Calculated properties

Within r²SCAN, Zr3Se4 [Cmmm] is found to have an elastic modulus c11 of 129 GPa, an elastic modulus c12 of 28.1 GPa, an elastic modulus c13 of 92.2 GPa, an elastic modulus c22 of 231 GPa, an elastic modulus c23 of 18.3 GPa and an elastic modulus c33 of 140 GPa.